When the reaction HfCl4 → HfCl3* + Cl* at a full inhibitor layer of imidazole (bound by imidazole + OH* → C3H3N2* + H2O; 3.3 per nm²) on amorphous HfO₂ with 6.7×10¹⁴ OH/cm² (1.19 nm² cell, gas at 10 Pa) is calculated with transition-state theory on rev-vdW-DF2//r2SCAN+rVV10 (remark: not checked against measurements; from a constrained structure, not a true saddle; one patch of a glass that a learned potential made; the product can fall back, so it assumes a further step that takes 1 s; with estimated vibrations), the log₁₀ of the net reaction rate per surface site (s⁻¹) at 150 °C, side reactions ignored is -5.9, the log₁₀ of the net reaction rate per surface site (s⁻¹) at 250 °C, side reactions ignored is -4.5 and the log₁₀ of the net reaction rate per surface site (s⁻¹) at 350 °C, side reactions ignored is -3.7.